Computed values

Task: estimate the r²SCAN with semicore states result for an O atom (bonded to 2 In and 1 Ga at 1.87 to 2.20 Å) in amorphous InGaZnO4 quenched at 270 K/ps (defect-free, quenched sample 2) (remark: such values missed their lab check; a learned potential made the glass).
Answer: quadrupole coupling C_Q of ¹⁷O 6.03 MHz